Simulation summary

[PET-OMat-S (machine-learned potential)] Ti2Nb2CN3 [C2/m, #12] (remark: without LO-TO splitting): highest zone-center phonon frequency = 743 cm-1
[DFT-PBEsol] MgAuAg3 [Cmcm, #63] (remark: without LO-TO splitting): highest zone-center phonon frequency = 231 cm-1
[DFT-PBEsol] AgInSn [P2/m, #10] (remark: without LO-TO splitting): highest zone-center phonon frequency = 141 cm-1
[PET-OMat-S (machine-learned potential)] CaCoNiGe2 [I-4m2, #119] (remark: without LO-TO splitting): highest zone-center phonon frequency = 262 cm-1
[DFT-PBEsol] Ti5CrRh4 [P4/mmm, #123] (remark: without LO-TO splitting): highest zone-center phonon frequency = 320 cm-1
[DFT-PBEsol] Mg3RhAg2 [P4/mmm, #123] (remark: without LO-TO splitting): highest zone-center phonon frequency = 310 cm-1
[DFT-PBEsol] YScSe2 [P-3m1, #164] (remark: without LO-TO splitting): highest zone-center phonon frequency = 255 cm-1
[PET-OMAD-S (machine-learned potential)] SrCaNCl [R3m] (remark: without LO-TO splitting): highest zone-center phonon frequency = 412 cm-1